r2SCAN predicts that the NbTi (110) surface (Pm$\bar{3}$m) (9.1 Å thick) has a density of states N(E) averaged over approximately E$_{F}$ ± 0.2 eV of 1.524 states/eV per atom.

PBEsol predicts that Au on the Ir site in CaIr$_{4}$Zn$_{8}$ (I4/mmm) (6.25% Au substitution) has a density of states N(E) averaged over approximately E$_{F}$ ± 0.4 eV of 0.383 states/eV per atom.

r2SCAN gives the Mg$_{4}$NiO$_{5}$ (100) surface (C2/m) (4.3 Å thick) an average nearest-neighbor distance of 1.903 angstrom, a separation of the film's two opposite outermost atomic planes of 3.023 angstrom and a shortest interatomic contact of 1.888 angstrom.

r2SCAN+D3(BJ)-ATM predicts that a neutral Pt-on-Si antisite in GaPtSi (P4/nmm) (cell size N$_{atoms}$ = 24) has a density of states N(E) averaged over approximately E$_{F}$ ± 0.4 eV of 0.342 states/eV per atom.

OFR2 gives O on the N site (site 4 of 6) in Al$_{3}$Ga$_{2}$N$_{6}$Sc (P3m1) (1 in every 18 substituted) (remark: doubtful: it includes the strain energy of another functional's geometry) an energy of substitution of -0.5 eV.

HSE06 gives Ti substituting for Zr in Zr2AuGe2 (P4/mbm) (1 in 12) a density of states N(E) averaged over approximately E$_{F}$ ± 0.4 eV of 0.326 states/eV per atom.

HSE12s gives the CdK$_{4}$MgSn$_{2}$ (11$\bar{2}$0) surface (P$\bar{6}$m2) (7.8 Å thick) (remark: doubtful: the gap is so narrow that the bands may be crossed or inverted) a calculated direct band gap of 0.069 eV.

r2SCAN predicts that the ordered ScP$_{0.5}$As$_{0.5}$ (11$\bar{2}$0) surface (R$\bar{3}$m) (3.8 Å thick) has an E$_{vac}$ − E$_{CBM}$ of 3.9 eV.

LAK gives Si2C (P2/m) a density of states N(E) averaged over approximately E$_{F}$ ± 0.4 eV of 0.099 states/eV per atom.

PBEsol gives a thin (100)-oriented layer of GeTe (thickness t ≈ 12 Å) an E$_{vac}$ − E$_{VBM}$ of 4.2 eV.

HSE06 predicts that the CuGa$_{3}$In (100) surface (P2$_{1}$/m) (11.9 Å thick) has a calculated band gap E$_{g}$ of 0.0 eV.

LDA+U predicts that I$_{3}$Pu (Cmcm) has a calculated band gap E$_{g}$ of 0.8 eV.

HSE06 gives In$_{9}$Mg$_{2}$Sr (P4/mmm) a density of states N(E) averaged over approximately E$_{F}$ ± 0.4 eV of 0.396 states/eV per atom.

HSE03+SOC predicts that GaNi$_{4}$SbZr$_{2}$ (P$\bar{3}$m1) has a calculated band gap E$_{g}$ of 0.0 eV.

r2SCAN+D3(BJ) gives a free-standing 2D crystal of Se$_{6}$Sn$_{2}$V (C2/m) (2 layers thick) a magnetic moment of 0.1 μ_B/atom.

HSEsol predicts that Co2AuSe4 (I41/amd) has a density of states N(E) averaged over approximately E$_{F}$ ± 0.4 eV of 0.292 states/eV per atom.